Within PBEsol, F on the O site (F<sub>O</sub>) in Sc<sub>2</sub>Ti<sub>2</sub>Sn<sub>2</sub>O in I4/mmm (1 out of 5) is found to have an average DOS within approximately ±0.4 eV of the Fermi level of 0.888 states/eV per atom. Within r2SCAN+SOC, Cr on the Nb site (Cr<sub>Nb</sub>) in Nb<sub>2</sub>GaC MAX phase (1 out of 16) is found to have an average DOS within approximately ±0.4 eV of the Fermi level of 0.422 states/eV per atom. Within PBEsol, La3Fe2Sn7 in P2/m is found to have an average DOS within approximately ±0.4 eV of the Fermi level of 0.748 states/eV per atom, a spin polarization near the Fermi level of -19.45 % and a largest local magnetic moment (spin contribution) of 1.154 Bohr magnetons. Ag on the Ir site (Ag<sub>Ir</sub>) in TaIrSi in Pnma (x_Ag = 25%) was studied in r2SCAN+rVV10+SOC, where its average DOS within approximately ±0.4 eV of the Fermi level equals 0.417 states/eV per atom. A neutral missing Pd atom (v<sub>Pd</sub>) (next to 8 Pd and 4 Pt) in RhPtPd<sub>6</sub> in P4/mmm (cell size N<sub>atoms</sub> = 32) was studied in AM05, where its average DOS within approximately ±0.4 eV of the Fermi level equals 1.709 states/eV per atom. SrRu<sub>2</sub>SiP in I4mm was studied in r2SCAN, where its average DOS within approximately ±0.4 eV of the Fermi level equals 0.416 states/eV per atom. Ba<sub>3</sub>Cu<sub>2</sub>O<sub>6</sub> in I4/mmm was studied in PBEsol, where its average DOS within approximately ±0.4 eV of the Fermi level equals 0.734 states/eV per atom, its Hill-averaged shear modulus G<sub>H</sub> equals 48.44 GPa, its Hill-averaged Young's modulus equals 125.9 GPa, its elastic constant C<sub>11</sub> equals 167.6 GPa, its elastic constant C<sub>12</sub> equals 95.71 GPa and its elastic constant C<sub>13</sub> equals 62.01 GPa. YCu<sub>6</sub>O<sub>8</sub> in Fm-3m was studied in r2SCAN, where its average DOS within approximately ±0.4 eV of the Fermi level equals 0.432 states/eV per atom. La<sub>2</sub>Pd<sub>3</sub>Pt<sub>9</sub>Sb<sub>2</sub> in I4/mmm was studied in r2SCAN, where its average DOS within approximately ±0.4 eV of the Fermi level equals 0.352 states/eV per atom and its enthalpy of mixing ΔH<sub>mix</sub> from the P4/mmm end members LaPd<sub>6</sub>Sb and LaPt<sub>6</sub>Sb equals -27.28 meV per atom. Fe<sub>2</sub>Ni<sub>9</sub>As in P4/mmm was studied in PBEsol, where its average DOS within approximately ±0.4 eV of the Fermi level equals 0.886 states/eV per atom, its spin polarization near the Fermi level equals -45.55 % and its largest local magnetic moment (spin contribution) equals 2.910 Bohr magnetons. A neutral missing B atom (v<sub>B</sub>) (6-fold site) in Rh<sub>3</sub>NiB<sub>2</sub> in C2/m (cell size N<sub>atoms</sub> = 36) was studied in HSE06, where its average DOS within approximately ±0.4 eV of the Fermi level equals 0.467 states/eV per atom. A neutral missing Sn atom (v<sub>Sn</sub>) in Hf<sub>6</sub>MnSn<sub>2</sub> in P-62m (cell size N<sub>atoms</sub> = 27) was studied in rVV10, where its average DOS within approximately ±0.4 eV of the Fermi level equals 0.995 states/eV per atom. Sc on the Au site (Sc<sub>Au</sub>) in purple plague (AuAl<sub>2</sub>) (1 out of 16) was studied in PBEsol (remark: doubtful), where its average DOS within approximately ±0.4 eV of the Fermi level equals 0.302 states/eV per atom. Within r2SCAN, K<sub>2</sub>TaSnO<sub>6</sub> in Fm-3m is found to have an average DOS within approximately ±0.4 eV of the Fermi level of 0.497 states/eV per atom. Within r2SCAN, a neutral missing W atom (v<sub>W</sub>) in W<sub>4</sub>Cr<sub>5</sub> in I4/mmm (cell size N<sub>atoms</sub> = 27) is found to have an average DOS within approximately ±0.4 eV of the Fermi level of 0.694 states/eV per atom. A neutral missing Sn atom (v<sub>Sn</sub>) in Pt<sub>9</sub>Sn<sub>2</sub>Bi in P4/mmm (cell size N<sub>atoms</sub> = 24) was studied in optPBE-vdW, where its average DOS within approximately ±0.4 eV of the Fermi level equals 0.564 states/eV per atom. Fe<sub>3</sub>Pd<sub>4</sub>Ni in C2/m was studied in HSE06 (remark: doubtful: it relaxed to a cell whose proportions differ from the given one's by over 8%), where its average DOS within approximately ±0.4 eV of the Fermi level equals 0.289 states/eV per atom, its spin polarization near the Fermi level equals -36.42 % and its largest local magnetic moment (spin contribution) equals 3.642 Bohr magnetons. Ti<sub>4</sub>SnBiN<sub>2</sub> in P-6m2 was studied in r2SCAN, where its average DOS within approximately ±0.4 eV of the Fermi level equals 0.565 states/eV per atom. Bi on the Sb site (Bi<sub>Sb</sub>) in HgSb<sub>2</sub> in P-3m1 (x_Bi = 16.7%) was studied in TM, where its average DOS within approximately ±0.4 eV of the Fermi level equals 0.362 states/eV per atom. Within BEEF-vdW, HfTi<sub>3</sub>Nb<sub>2</sub>N<sub>6</sub> in P4/mmm is found to have an average DOS within approximately ±0.4 eV of the Fermi level of 0.432 states/eV per atom. A neutral Pd vacancy in Pd3Tl2Se2 in R-3m (28-atom cell) was studied in OFR2, where its average DOS within approximately ±0.4 eV of the Fermi level equals 0.519 states/eV per atom. A neutral Ni vacancy (site 3 of 3) in PtNi5Al6 in P4/mmm (48-atom cell) was studied in vdW-DF2, where its average DOS within approximately ±0.4 eV of the Fermi level equals 0.397 states/eV per atom. Within rev-vdW-DF2, PtTe<sub>2</sub> in P-3m1 is found to have an average DOS within approximately ±0.4 eV of the Fermi level of 0.378 states/eV per atom. Within r2SCAN, cubic perovskite BaMoO3 in Pm-3m is found to have an average DOS within approximately ±0.4 eV of the Fermi level of 0.385 states/eV per atom. Within SOGGA, a neutral missing Co atom (v<sub>Co</sub>) (site 2 of 5) in LaHfCo<sub>10</sub> in Pmmm (cell size N<sub>atoms</sub> = 24) is found to have an average DOS within approximately ±0.4 eV of the Fermi level of 1.409 states/eV per atom, a spin polarization near the Fermi level of -66.22 %, a cell spin magnetic moment of 25.25 Bohr magnetons and a largest local magnetic moment (spin contribution) of 1.482 Bohr magnetons. Within PBEsol, a neutral missing Hf atom (v<sub>Hf</sub>) (site 2 of 3) in Hf<sub>3</sub>Ti<sub>2</sub>W<sub>3</sub>C<sub>4</sub> in P3m1 (cell size N<sub>atoms</sub> = 48) is found to have an average DOS within approximately ±0.4 eV of the Fermi level of 0.777 states/eV per atom. Within r2SCAN, Cu on the Co site (Cu<sub>Co</sub>) (site 3 of 4) in Ta<sub>2</sub>MoCo<sub>9</sub> in P4/mmm (1 out of 36) is found to have an average DOS within approximately ±0.4 eV of the Fermi level of 0.772 states/eV per atom. A neutral missing Ba atom (v<sub>Ba</sub>) in BaAgIn<sub>6</sub> in P4/mmm (cell size N<sub>atoms</sub> = 32) was studied in HSE06, where its average DOS within approximately ±0.4 eV of the Fermi level equals 0.308 states/eV per atom. Si substituting for Ge (site 2 of 4) in Y3Mn2Ge7 in Cmmm (7.14% Si) was studied in optB88-vdW, where its average DOS within approximately ±0.4 eV of the Fermi level equals 0.596 states/eV per atom. Within SCAN+rVV10, N on the Se site (N<sub>Se</sub>) (next to 1 Ga and 3 Ni) in Ni<sub>5</sub>GaSe<sub>8</sub> in I-4m2 (1 out of 16) is found to have an average DOS within approximately ±0.4 eV of the Fermi level of 0.565 states/eV per atom. Neutral interstitial O (O<sub>i</sub>) in Y<sub>3</sub>ScIr<sub>4</sub> in P4/mmm (cell size N<sub>atoms</sub> = 32) was studied in HSE12s, where its average DOS within approximately ±0.4 eV of the Fermi level equals 0.282 states/eV per atom. Bi on the Sn site (Bi<sub>Sn</sub>) in YIn<sub>2</sub>SnSe<sub>4</sub> in P2/m (1 out of 4) was studied in optB88-vdW, where its average DOS within approximately ±0.4 eV of the Fermi level equals 0.244 states/eV per atom.